Simulation summary

[transition-state theory on rev-vdW-DF2//r2SCAN+rVV10 (no better than guessing on published processes)] hydrogen-terminated silicon (100) (2×1, one hydrogen per dimer atom) compared to amorphous SiO2 with 4.1 OH groups per square nanometer, initial uptake of (cyclopentadienyl)tris(dimethylamido)hafnium with no inhibitor, precursor at 10 Pa (remark: this method missed its lab check on sticking probabilities; first steps on ideal surfaces, not a film's selectivity; one patch of a glass that a learned potential made; the slab has a lower form; this approach missed its lab check on selectivity): log10 of the uptake rate on H-terminated Si over that on SiO2 (150 °C) = -6.6, log10 of the uptake rate on H-terminated Si over that on SiO2 (250 °C) = -6.6, log10 of the uptake rate on H-terminated Si over that on SiO2 (350 °C) = -6.5